First-principles data

crystal; symmetry; case; theory; remark; result
amorphous indium gallium zinc oxide with an atomic ratio of In:Ga:Zn = 4:1:1; -; In atom (bonded to 4 O at 2.06 to 2.09 Å), defect-free, melt-quenched sample 7; r2SCAN; "such values missed their lab check, which had only other elements; a learned potential made the glass"; "C_Q(¹¹⁵In) -164 MHz; asymmetry parameter of the nuclear quadrupole interaction 0.87"
(0001)-oriented wurtzite Al0.67Sc0.33N between shorted (110)-oriented molybdenum electrodes; -; 8 cation planes thick, ordered alloy with zigzag chains of the rarer cation, bcc Mo strained to fit the film, single domain, with In in place of all the outermost cations at its top interface, at the bottom electrode; r2SCAN+rVV10; "this method missed its lab check; an interface reacted; includes any change in the interface's bonding"; "change in electron barrier height on polarisation reversal (pointing away from the electrode minus towards it) -0.49 eV; effective charge-screening length l_eff -0.020 angstrom"
non-crystalline HfO2 layer over a non-crystalline In2O3 underlayer; -; "interstitial H (charge +1; 2.1 Å into the amorphous In2O3 from the interface; nearest its centre are H at 0.0 Å, O at 1.0 Å and O at 2.0 Å) in a stack"; PBEsol on HSE06 geometries; "atoms' shifts narrowly missed their lab check; one small model of the interface"; "initial-state O 1s BE with the defect minus that without it, for one atom 2.8 Å from the defect center 0.17 eV; initial-state O 1s BE with the defect minus that without it, for one atom 2.9 Å from the defect center 0.38 eV; initial-state Hf 4f BE with the defect minus that without it, for one atom 3.0 Å from the defect center 0.19 eV; initial-state O 1s BE with the defect minus that without it, for one atom 3.2 Å from the defect center 0.21 eV; initial-state Hf 4f BE with the defect minus that without it, for one atom 3.2 Å from the defect center 0.08 eV; initial-state O 1s BE with the defect minus that without it, for one atom 3.3 Å from the defect center 0.13 eV"
clean InAs(110) slab; -; "etch step *InBr + Br2(g) → *InBr-Br + Br (on 1 As), where Br is shared with In (Br2 splitting its Br-Br bond; once the site has reacted with 1 Br2), simulation cell with a 1.57 nm² cross-section parallel to the surface"; r2SCAN+rVV10; -; ZPVE correction to the adsorption energy before reaction 0.02 eV
Si dangling bond back-bonded to three C atoms near the interface of SiO2 on the polar (0001) and (000-1) faces of 4H-SiC; -; 0.8 Å into the 4H-SiC from interface 1, the Si face, (0001), of 4H-SiC against SiO2, total charge 0, reaction: Si• + H2S → Si-SH + H; r2SCAN + harmonic transition-state theory; "one path at one site in one model; more than one step, with one saddle converged; only H's modes are counted; no tunnelling; not checked against measurements"; "kf,H/kf,D at 125 °C 4.9; kf,H/kf,D at 400 °C 2.5"
zircon-type ZrSiO4; -; silicon vacancy (V_Si), total magnetization (μB): 1 for q = -1, 0 for q = -2, metastable minimum for q = -1; DD-r2SCAN; "one charge is never the lowest (negative U); such barriers missed their lab check, and real ones can be far lower"; "classical activation energy for electron capture at charge -1, from the CC diagram 1.62 eV; Marcus electron-capture barrier, q = -1 0.66 eV; Marcus barrier for hole capture in charge state -2 0.42 eV"
reaction Rh(CH2CHCH2)(CO)2* → Rh(CO)2* + CH2CHCH2* on Si-terminated MnP-type RhSi(011) (axes b < a < c) precovered with 3.8 N(CH3)2 per nm²; -; 1.58 nm² of surface per periodic cell; rev-vdW-DF2; the saddle is mainly another motion than the bond's breaking; "transition-state Rh–C bond length for the bond being broken 3.44 angstrom; TS imaginary mode frequency with a frozen slab (absolute value) 100 cm^-1; net atomic Bader charges summed over the adsorbate in the transition state -1.41 e; ZPE correction to Ea,fwd -0.06 eV"
(101) surface of α-cristobalite SiO2 with a single-silanol density of 4.9 nm⁻²; -; "O atom (in C10H10LaO3; bonded to 2 O) of the adsorbed product of the step O-La(C5H5)2* + O3 → O-La(C5H5)(C5H5O3)* (earlier: LaCp3 binds at O-H and loses Cp as CpH), surface coverage 0.61 nm⁻²"; r2SCAN ΔSCF on r2SCAN+rVV10 geometries; "its lab check passed, but had no case like this; the product may have lower forms"; O 1s XPS shift due to initial-state effects, measured from the substrate's own peak 2.29 eV
(2×2) GaAs(100) capped by As dimers, one H per dimer; -; etch step *Ga + *AsH + HF(g) + NH3(g) → *Ga-F + *AsH-H + NH3(g) (HF splitting its H-F bond over Ga and AsH, with NH3 as the proton's relay), simulation cell with a 1.28 nm² cross-section parallel to the surface; r2SCAN+rVV10; the saddle covers only a later part of the step; "Ga-F separation at the saddle point (bond formed in the reaction) 1.84 angstrom; N-H separation at the saddle point (bond formed in the reaction) 1.01 angstrom; As-H separation at the saddle point (bond formed in the reaction) 1.65 angstrom; F-H separation at the saddle point (bond broken in the reaction) 2.20 angstrom; N-H separation at the saddle point (bond broken in the reaction) 1.54 angstrom; lower bound on the imaginary frequency of the transition state 294 cm^-1"
cubic SrTiO3; Pm-3m; Ir on Ti's site; DD-RSH-CAM; "not converged with the cell's size; spin-orbit coupling matters here, and is left out; less sure for a partly filled d or f shell"; "trap level Et − Ev (+3/+2) 0.79 eV; trap depth Ec − Et (+3/+2) 3.48 eV"
gaseous SeF2; -; name: selenium difluoride; G0W0@ωB97X-D3(BJ)//ωB97X-D3(BJ); not checked against measurements; "electron binding energy of occupied level 8, numbered downward from the highest with degenerate levels taken together 23.7 eV; electron binding energy of occupied level 9, numbered downward from the highest with degenerate levels taken together 37.1 eV; electron binding energy of occupied level 10, numbered downward from the highest with degenerate levels taken together 38.0 eV"
additional magnesium atom in the amorphous Ru50Zr50 matrix; -; relaxed from the largest voids, site-averaged; RPBE on r2SCAN geometries; "not checked against measurements; a learned potential made the glass; some hops end in hardly any well"; saddle-point solution energy of the lowest-barrier hop vs. bulk Mg 1.61 eV